Within r²SCAN+rVV10, I-42d silica (100) covered by Pca21 hafnium oxide (110), lattice match 2 is found to have a shortest distance across of 1.62 Å.

Within r²SCAN+rVV10, P4/mmm TaRu(101) on P-43m Cu3TaS4(110) is found to have a shortest distance across of 2.41 Å and an interface dipole of -0.982 eV.

Within r²SCAN+rVV10, R-3m cuprous ferrite (01-12) covered by Fm-3m gold (100) is found to have a shortest distance across of 2.67 Å and an interface dipole of 0.231 eV.

Within r²SCAN+rVV10, Pnma Sr3SiO (010) covered by P-6m2 tungsten mononitride (0001) is found to have a shortest distance across of 2.37 Å and an interface dipole of 4.76 eV.